rev-vdW-DF2 run on CdI2-type GeI2 (P-3m1), 2D sheet, 4 layers finished: ionization potential (IP) = 6.00 eV
PBE run on face-centered cubic Pt(001) surface, 9.9 Å film finished: work function Φ = 5.66 eV [experiment: Pt (Fm-3m): work function 5.36 eV (approximate value)]
PET-OMat-S (machine-learned potential) run on TiMoN2 (P-6) finished: E_form = -0.93 eV/atom
PBEsol+D3(BJ) run on In (P63/mmc) finished: D(E) averaged from about 0.2 eV below to about 0.2 eV above EF = 0.433 states/eV per atom
WC run on La2CrAlO6 (R-3), V_Al[0], 40-atom cell, from the pure elements (remark: doubtful: it includes the strain energy of another functional's geometry) finished: formation enthalpy = 7.17 eV
AM05 run on diamond cubic Si (Fd-3m), (001) surface, 15.0 Å film, hydrogen-capped (remark: doubtful: it includes the strain energy of another functional's geometry) finished: surface formation energy with respect to the bulk and H2 molecules = 0.493 J/m^2
LDA run on SnGeSi18 (Cm) (remark: doubtful: it includes the strain energy of another functional's geometry) finished: E_form = 0.04 eV/atom
PET-OMAD-S+D3(BJ) (machine-learned potential) run on In3Se2S (Cm) finished: cell volume per atom = 26.4 A^3/atom
PBE run on Mo2Pt3Au3 (P4mm) finished: unit-cell edge length a = 3.996 Å, c = 8.253 Å
LDA run on ordered In0.75Ga0.25Te(100) surface (I-42m), 8.3 Å film finished: calculated smallest direct gap = 0.550 eV
r2SCAN+D3(BJ) run on In3GaSe3S (P3m1), Pb_Ga, 1 in 4 finished: substitution energy = 1.40 eV
PBE run on Co2NiRuSi8 (P4/mmm) finished: D_calc = 5.140 g/cm³, mean NN distance = 2.339 Å, unit-cell edge length a = 5.420 Å, c = 5.524 Å, avg. distance from Ni to its 8 NNs = 2.369 Å, avg. distance from Co to its 8 NNs = 2.328 Å
PBEsol run on BiPO4 (Cmcm), (001) surface, 7.2 Å film finished: calculated smallest direct gap = 4.079 eV
PBEsol run on TiNbGe2(010) surface (Cmmm), 7.0 Å film finished: D(E) averaged from about 0.2 eV below to about 0.2 eV above EF = 0.786 states/eV per atom
PET-MAD-S 1.6 (machine-learned potential) run on PbCdSeTe (R3m), V_Pb[0], under -0.5% of biaxial strain in the (0001) plane, 28-atom cell, from the pure elements finished: formation enthalpy = 1.57 eV
PBEsol run on ordered ZnS0.5Te0.5 (R3m), Zn_Te[0], 28-atom cell, from the pure elements finished: formation enthalpy = 2.64 eV
PBEsol run on luzonite Al0.25Ga0.75As finished: calculated widest band gap in the vicinity of the Fermi level = 0.721 eV, calculated electronic gap between occupied and empty levels = 0.721 eV [experiment: Al0.25Ga0.75As (alloy, F-43m): band gap 1.81 eV (film, 300 K, direct, reflectivity)]
r2SCAN run on NaMnP(100) surface (P4/nmm), 7.4 Å film finished: D(E) averaged from about 0.2 eV below to about 0.2 eV above EF = 0.451 states/eV per atom, spin polarization P close to the Fermi level = 2.21 %, max. atomic spin moment ms = 2.943 Bohr magnetons
PBEsol run on Cs2KAgF6 (Fm-3m), Ba_K, 1 in 4 (remark: doubtful) finished: substitution energy = -4.54 eV
LDA run on CdHgSTe(11-20) surface (R3m), 8.7 Å film finished: conduction band minimum below the vacuum level = 4.48 eV
PBE+D3(BJ) run on ordered MoS0.5Se1.5 (P3m1), Se_S[0], 24-atom cell finished: mean radial displacement of the defect's first coordination shell (positive outward) = 0.027 Å, greatest distance moved by any host atom = 0.027 Å
r2SCAN run on Sr3Ir2O7 (Ccce), V_Ir[0], 48-atom cell, from the pure elements finished: formation enthalpy = 1.92 eV
WC run on anti-rutile Ti2N(100) surface, 5.0 Å film (remark: doubtful: it includes the strain energy of another functional's geometry) finished: surface energy γ = 3.09 J/m^2
LDA run on GaTe (R3m), 2D sheet, 1 layer finished: cleaving energy = 0.16 J/m^2
PBEsol run on LiFeO2(001) surface (I41/amd), 4.1 Å film finished: D(E) averaged from about 0.2 eV below to about 0.2 eV above EF = 0.370 states/eV per atom, spin polarization P close to the Fermi level = -33.32 %, max. atomic spin moment ms = 3.457 Bohr magnetons
vdW-DF-cx run on GeSiCSn (Pm) finished: D(E) averaged from about 0.4 eV below to about 0.4 eV above EF = 0.098 states/eV per atom
r2SCAN run on Al2InB3Sb5As (P1) finished: avg. distance from As to its 3 NNs = 2.297 Å
PBE run on Li6AgZn(10-10) surface (R-3m), 3.9 Å film (remark: doubtful: it includes the strain energy of another functional's geometry) finished: surface energy γ = 0.75 J/m^2
HSE06 run on LiMgAs(100) surface (P4/nmm), 7.9 Å film finished: calculated band gap = 0.68 eV
LDA run on Hf2SSeTe2 (Cm), Br_S (site 2 of 2), 1 in 4 finished: D(E) averaged from about 0.4 eV below to about 0.4 eV above EF = 0.254 states/eV per atom
MACE-MPA-0 (machine-learned potential) run on Ga2B2N2SbAs (Pm) finished: isotropic aggregate VS = 2.587 km s⁻¹, Debye characteristic temperature from elastic data = 354.9 K
MACE-MPA-0 (machine-learned potential) run on ScCdInO4 (R3m) finished: B0 = 128 GPa